According to PBEsol on HSE06 geometries, a vacancy of Ga next to a vacancy of N in wurtzite GaN (space group P63mc) (charge +2, spin 1, about Cs symmetry, nucleus: Ga with 4 N at 1.93 to 1.95 Å, 1.93 Å from the atom with the most spin, mean of 2 alike) (remark: the isotropic part lacks core polarization) has a gallium-69 contact hyperfine constant of -40.6 MHz and a dipolar hyperfine coupling T(⁶⁹Ga) (A∥ = A$_{iso}$ + 2T) of 0.89 MHz.